Computed values

## VO2 (Fmm2)
SOGGA results
density of states N(E) averaged over approximately E_F ± 0.2 eV: 0.576 states/eV per atom
Fermi velocity averaged over the Fermi surface: 1.743 10⁵ m/s
near-E_F spin polarization: -64.51 %
largest local magnetic moment (spin contribution): 0.515 μ_B

## infinite-layer SrCuO2 (P4/mmm)
v2-sregTM results
density of states N(E) averaged over approximately E_F ± 0.2 eV: 0.180 states/eV per atom
Fermi velocity averaged over the Fermi surface: 6.701 10⁵ m/s

## Cu5Ta (P-62m)
rSCAN results
density of states N(E) averaged over approximately E_F ± 0.2 eV: 0.399 states/eV per atom

## Y3Zn2Ga (P-3m1)
hybrid DFT (HSE06) results
density of states N(E) averaged over approximately E_F ± 0.2 eV: 0.589 states/eV per atom
isotropic shear modulus μ (Hill approximation): 39.06 GPa
Young's modulus (Voigt–Reuss–Hill average): 97.71 GPa
elastic stiffness constant C11: 131.9 GPa
elastic stiffness constant C12: 39.90 GPa
elastic stiffness constant C13: 27.07 GPa

## Ir4LaCaAs4 (P4/mmm), +3% biaxial strain in the (001) plane
vdW-DF-cx results
density of states N(E) averaged over approximately E_F ± 0.2 eV: 0.640 states/eV per atom

## Al5Co2Mn (I4/mmm)
SOGGA results
density of states N(E) averaged over approximately E_F ± 0.2 eV: 0.417 states/eV per atom
near-E_F spin polarization: 37.41 %
largest local magnetic moment (spin contribution): 2.130 μ_B
magnetocrystalline anisotropy energy E_MCA (positive favors an easy axis): 0.002 meV per atom
MAE per unit volume (positive for easy-axis anisotropy): 0.025 MJ/m³
orbital magnetic moment of the most magnetic element: 0.010 μ_B

## GdCoPb5 (P4/mmm), +1% biaxial strain in the (001) plane
DFT-PBEsol results
density of states N(E) averaged over approximately E_F ± 0.2 eV: 0.672 states/eV per atom
near-E_F spin polarization: -27.34 %
largest local magnetic moment (spin contribution): 6.927 μ_B
strain energy per atom: 1.280 meV per atom
avg. in-plane stress (+ = tension): 0.876 GPa

## Zr4SnC2Se (P-6m2), -2.25% biaxial strain in the (0001) plane, other dimensions held
HSE03 results
density of states N(E) averaged over approximately E_F ± 0.2 eV: 0.307 states/eV per atom

## CoRh2Ru2 (R3m)
DFT-PBEsol results
density of states N(E) averaged over approximately E_F ± 0.2 eV: 1.246 states/eV per atom
near-E_F spin polarization: -7.23 %
largest local magnetic moment (spin contribution): 1.522 μ_B

## GaRh2W (I4/mmm)
DFT (r2SCAN) results
density of states N(E) averaged over approximately E_F ± 0.2 eV: 0.670 states/eV per atom
Fermi velocity averaged over the Fermi surface: 3.488 10⁵ m/s

## W7Hf2 (P-3m1), -3% biaxial strain in the (0001) plane, other dimensions held
MVS results
density of states N(E) averaged over approximately E_F ± 0.2 eV: 0.677 states/eV per atom

## SnNi5Mg (P4/mmm)
DFT (r2SCAN) results
density of states N(E) averaged over approximately E_F ± 0.2 eV: 1.050 states/eV per atom

## RuScCs2O6 (Fm-3m)
DFT-PBEsol results
density of states N(E) averaged over approximately E_F ± 0.2 eV: 0.451 states/eV per atom
isotropic shear modulus μ (Hill approximation): 64.55 GPa
Young's modulus (Voigt–Reuss–Hill average): 166.8 GPa
elastic stiffness constant C11: 196.5 GPa
elastic stiffness constant C12: 101.9 GPa
elastic stiffness constant C44: 79.51 GPa

## Mo3NP (Cmcm), on the lattice of Cr3NP
DFT (r2SCAN) results
density of states N(E) averaged over approximately E_F ± 0.2 eV: 0.516 states/eV per atom

## HgSe (mercury selenide) (I4/mmm)
DFT (r2SCAN) results
remark: doubtful: it relaxed to a cell whose proportions differ from the given one's by over 8%
density of states N(E) averaged over approximately E_F ± 0.2 eV: 0.422 states/eV per atom
Fermi velocity averaged over the Fermi surface: 5.921 10⁵ m/s

## VWS4 (Cm)
DFT (LDA) results
density of states N(E) averaged over approximately E_F ± 0.2 eV: 0.490 states/eV per atom

## Ni2PdB (Cmcm), -1% biaxial strain in the (001) plane
DFT-PBEsol results
density of states N(E) averaged over approximately E_F ± 0.2 eV: 0.617 states/eV per atom
strain energy per atom: 1.372 meV per atom
avg. in-plane stress (+ = tension): -2.329 GPa

## Rh4MnTi5 (P4/mmm)
WC results
density of states N(E) averaged over approximately E_F ± 0.2 eV: 0.759 states/eV per atom

## ZnNi6Zr (P-6m2), on the lattice of TiNi6Zn
hybrid DFT (HSE06) results
density of states N(E) averaged over approximately E_F ± 0.2 eV: 0.385 states/eV per atom

## Ti3Se2Te4 (P-6m2)
optB86b-vdW results
density of states N(E) averaged over approximately E_F ± 0.2 eV: 0.613 states/eV per atom

## Ir2Nb (Cmcm), on the lattice of CrIr2
MS1 results
density of states N(E) averaged over approximately E_F ± 0.2 eV: 0.689 states/eV per atom

## GaMnB (Cmmm)
optB86b-vdW results
density of states N(E) averaged over approximately E_F ± 0.2 eV: 0.466 states/eV per atom

## NbHf2Ge2 (P4/mbm)
optB88-vdW results
density of states N(E) averaged over approximately E_F ± 0.2 eV: 0.436 states/eV per atom

## Mo2Co2Al (Immm)
hybrid DFT (HSE06) results
density of states N(E) averaged over approximately E_F ± 0.2 eV: 0.550 states/eV per atom

## BiInHg2Sr (C2/m)
HSEsol results
remark: doubtful
density of states N(E) averaged over approximately E_F ± 0.2 eV: 0.129 states/eV per atom

## V2B (I4/mcm), at 20 GPa
hybrid DFT (HSE06) results
density of states N(E) averaged over approximately E_F ± 0.2 eV: 0.369 states/eV per atom

## InCuNi2 (P4/mmm)
DFT (r2SCAN) results
density of states N(E) averaged over approximately E_F ± 0.2 eV: 0.333 states/eV per atom
isotropic shear modulus μ (Hill approximation): 68.23 GPa
Young's modulus (Voigt–Reuss–Hill average): 179.4 GPa
elastic stiffness constant C11: 224.4 GPa
elastic stiffness constant C12: 117.2 GPa
elastic stiffness constant C13: 140.7 GPa

## LaLiCu2Ni2 (P-3m1)
DFT (r2SCAN) results
density of states N(E) averaged over approximately E_F ± 0.2 eV: 0.526 states/eV per atom

## U2N2Se (P-3m1)
DFT-PBEsol results
density of states N(E) averaged over approximately E_F ± 0.2 eV: 1.896 states/eV per atom
near-E_F spin polarization: 56.53 %
largest local magnetic moment (spin contribution): 1.237 μ_B
experiment: ordered moment = 2.2 μB (for U, 4.2 K)

## VRuCu2 (P4/mmm)
r2SCAN+SOC results
density of states N(E) averaged over approximately E_F ± 0.2 eV: 0.419 states/eV per atom
largest local magnetic moment (spin contribution): 1.144 μ_B
highest atom-resolved orbital moment m_L in absolute value: 0.021 μ_B

## CuPtBa2Sb2 (P-6m2)
DFT-PBEsol results
density of states N(E) averaged over approximately E_F ± 0.2 eV: 0.444 states/eV per atom

## Sc2ZrNiCu2Al3 (Amm2), +2.25% biaxial strain in the (100) plane
hybrid DFT (HSE06) results
density of states N(E) averaged over approximately E_F ± 0.2 eV: 0.362 states/eV per atom
avg. in-plane stress (+ = tension): 2.810 GPa